DFT results

HSE03 run on Ti3Pd5 [P4/mmm], uniaxial [100] strain of -2.4% finished: mean density of states in a window of roughly ±0.2 eV centred on EF = 0.523 states/eV per atom, total energy per atom referenced to zero strain = 1.213 meV atom⁻¹, uniaxial stress σ (positive in tension) = -0.981 GPa
r²SCAN+D3(BJ)-ATM run on Mg2Pt2ZnIn [P-4m2] finished: mean density of states in a window of roughly ±0.2 eV centred on EF = 0.393 states/eV per atom
LDA run on MnRuBr6 [C2/m] finished: mean density of states in a window of roughly ±0.2 eV centred on EF = 0.833 states/eV per atom, spin polarization near EF = -11.37 %, highest spin magnetic moment among all atomic sites = 4.255 Bohr magnetons
PBEsol run on MoRh2Al5 [Cm] finished: mean density of states in a window of roughly ±0.2 eV centred on EF = 0.424 states/eV per atom